Simulation summary

## individual Pd atom on the (100) surface of Ir
r2SCAN+rVV10 results
distance to the nearest Ir atom (at its lowest site): 2.64 Å
height above the clean surface's outermost atom (at its lowest site): 1.80 Å
Bader charge (at its lowest site): 0.03 e
magnitude of its Hirshfeld spin moment (at its lowest site): 0.00 μB

## single W adatom on one layer of pseudomorphic Ir on Rh(111)
DFT-PBEsol results
remark: the added element's arrangement is assumed
distance to the nearest Ir atom (at its lowest site): 2.34 Å
height above the clean surface's outermost atom (at its lowest site): 1.77 Å
Bader charge (at its lowest site): 0.81 e
magnitude of its Hirshfeld spin moment (at its lowest site): 0.00 μB
energy in the hcp hollow less that in the fcc hollow: -0.202 eV